Calculated properties

Task: estimate the GGA-PBEsol result for tetragonal WRh (space group P4/mmm, #123).
Answer: volume per atom 14.5 A^3/atom

Q: What does MACE-MPA-0 (machine-learned potential) give for orthorhombic Li₃NbSe₂Te₂ (space group Cmm2, #35)?
A: The volume per atom is 33.2 A^3/atom.

Q: What does PBEsol+DMFT give for cubic Fe₂Ni (space group Fd-3m, #227)?
A: The maximum dynamically screened moment of a d shell in the paramagnetic state is 1.593 μ_B and the largest instantaneous d-shell moment m_inst is 2.234 μ_B.

Q: What does r²SCAN give for tetragonal Ta₅Ru₃ (space group P4/mmm, #123)?
A: The volume per atom is 16.3 A^3/atom.

Q: What does rev-vdW-DF2 give for rhombohedral AlRhF₆ (space group R-3, #148) (remark: doubtful)?
A: The hole effective mass (harmonic mean over directions) is 7.628 m₀.

Q: What does vdW-DF-cx give for Ba2Sr2SbBr5 (space group Immm)?
A: The heat of formation is -2.26 eV/atom.

Q: What does GGA-PBEsol give for rhombohedral Pb₄CdSTe₄ (space group R3m, #160)?
A: The heat of formation is -0.38 eV/atom.

Task: estimate the r²SCAN result for trigonal Co₂Zn₂Si (space group P-3m1, #164).
Answer: calculated E_gap 0.00 eV

Q: What does PET-OMat-S (machine-learned potential) give for hexagonal ZrNiSi (space group P6₃mc, #186)?
A: The lowest zone-centre optic mode frequency (negative when imaginary) is 146.0 cm-1.

Q: What does PBEsol+D3(BJ) give for SrAl2S4 (space group I422) (-0.8% biaxial strain in the (110) plane)?
A: The lowest zone-centre optic mode frequency (negative when imaginary) is 51.87 cm-1.

Q: What does HSE give for orthorhombic CdZn₄SeTe₄ (space group Imm2, #44)?
A: The calculated E_gap is 1.96 eV.

Q: What does PBEsol+D3(BJ) give for CaTlO6Cl (space group P312) (remark: doubtful)?
A: The hole effective mass (harmonic mean over directions) is 4.990 m₀.